Computed values

Calculations on Si(OH)3-CH2CH2SiH3(aq) (before any attack on the bond shown by the dash) with ωB97M-V/SMD//B3LYP-D4 yield a Si(central)–C(leaving) Wiberg index of 0.76, a net atomic charge of the silicon centre from intrinsic atomic orbitals of 1.86 e, a leaving C atom charge (IAO) of -0.75 e, a highest occupied MO energy of -9.964 eV and a lowest unoccupied MO energy (orbital may be spatially diffuse) of 0.711 eV.

Calculations on the first transition state in the aqueous cleavage of the Si-C bond of Si(CH2SiH3)F2-CH2SiH3 (a cluster model of SiC or SiCO) by acid hydrolysis with H3O⁺ (3 further explicit waters, etchant at 1 mol/L, direct path with no adduct; at this point: H transfer) with ωB97M-V/SMD//B3LYP-D4 yield a Si(central)–C(leaving) Wiberg index of 0.61, a net atomic charge of the silicon centre from intrinsic atomic orbitals of 1.92 e and a leaving C atom charge (IAO) of -1.10 e.

Calculations on the intermediate in the aqueous cleavage of the Si-C bond of Si(OH)3-CH2OH (a cluster model of a low-k film, as made or after a plasma) by water (3 further explicit waters, in pure water, associative path; at this point: adduct) with ωB97M-V/SMD//B3LYP-D4 yield a Si(central)–C(leaving) Wiberg index of 0.71, a net atomic charge of the silicon centre from intrinsic atomic orbitals of 1.76 e and a leaving C atom charge (IAO) of -0.48 e.

With ωB97M-V/SMD//B3LYP-D4, we obtain for the second transition state in the aqueous oxidation of the Si-C bond of Si(OH)3-CH2SiH3 (a cluster model of SiC or SiCO) by H2O2 (3 further explicit waters, etchant at 1 mol/L, multistep oxidation; at this point: C-O forms, Si-C breaks, O-O breaks and H transfer) a Si(central)–C(leaving) Wiberg index of 0.52, a net atomic charge of the silicon centre from intrinsic atomic orbitals of 1.81 e and a leaving C atom charge (IAO) of -1.02 e.

Calculations on the first transition state in the aqueous cleavage of the Si-C bond of SiF3-CH3 (a cluster model of a low-k organosilicate) by OH⁻ (4 further explicit waters, etchant at 1 mol/L, associative path; at this point: Si-O forms and H transfer) with ωB97M-V/SMD//B3LYP-D4 yield a Si(central)–C(leaving) Wiberg index of 0.85, a net atomic charge of the silicon centre from intrinsic atomic orbitals of 2.02 e, a leaving C atom charge (IAO) of -0.96 e and a Wiberg bond index (WBI) for the incipient Si–O bond of 0.04.

With ωB97M-V/SMD//B3LYP-D4, we obtain for the second transition state in the aqueous cleavage of the Si-C bond of Si(OSiH3)(OH)2-CH3 (a cluster model of a low-k organosilicate) by OH⁻ (3 further explicit waters, etchant at 1 mol/L, associative path; at this point: Si-C breaks and H transfer) a Si(central)–C(leaving) Wiberg index of 0.19, a net atomic charge of the silicon centre from intrinsic atomic orbitals of 1.88 e and a leaving C atom charge (IAO) of -1.10 e.

With ωB97M-V/SMD//B3LYP-D4, we obtain for the intermediate in the aqueous cleavage of the Si-C bond of SiF3-CH3 (a cluster model of a low-k organosilicate) by HF with H3O⁺ (3 further explicit waters, etchant at 1 mol/L, its parts already together, associative path; at this point: adduct) a Si(central)–C(leaving) Wiberg index of 0.81, a net atomic charge of the silicon centre from intrinsic atomic orbitals of 1.94 e and a leaving C atom charge (IAO) of -0.94 e.

With ωB97M-V/SMD//B3LYP-D4, we obtain for the intermediate in the aqueous cleavage of the Si-C bond of Si(OH)3-CH=CH2 (a cluster model of a low-k film, as made or after a plasma) by HF2⁻ (3 further explicit waters, etchant at 1 mol/L, associative path; at this point: adduct) a Si(central)–C(leaving) Wiberg index of 0.75, a net atomic charge of the silicon centre from intrinsic atomic orbitals of 1.79 e, a leaving C atom charge (IAO) of -0.59 e and a Si-F WBO (newly formed bond) of 0.44.